| Formula | Case | Functional | Remark | Result |
|---|---|---|---|---|
| Cl on the Al site at the (112)[1-10] symmetric tilt grain boundary in θ-CuAl2 | area per solute atom of 0.83 nm² | DFT-PBEsol | not checked against measurements; the solute relaxes over 1 Å off that site | solute segregation energy to the energetically preferred site from a substitutional site in bulk CuAl2 (negative if bound) -0.90 eV |
| Cl substituting for Al at the metastable form of the coincidence interface of Al-terminated θ-CuAl2(001) with Ta-terminated WC-type TaN(0001) | on the highest-compression Al site, 1 solute per 1.08 nm², 3:15 surface-cell ratio, 15° in-plane rotation, TaN under 0.1% and -3.7% strain | DFT-r2SCAN | not checked against measurements; an idealized interface, with no sites tried inside the TaN; the clean interface may be only metastable | energy change on moving the solute from a substitutional site in bulk CuAl2 to the segregation site -0.16 eV |